First-principles data

m-HfO2, nearest-neighbor N_{O}–Sc_{Hf} pair, charge +1, spin 1/2, on the O site with 3 Hf at a mean 2.08 Å, about C1 symmetry, nucleus: Hf with 7 O at 2.03 to 2.25 Å, 3.09 Å from the atom with the most spin
functional: HSE06
remark: the isotropic part lacks core polarization
principal ¹⁷⁷Hf hyperfine value (smallest in size): 23.2 MHz
principal ¹⁷⁷Hf hyperfine value (middle in size): 23.6 MHz
principal ¹⁷⁷Hf hyperfine value (largest in size): 30.8 MHz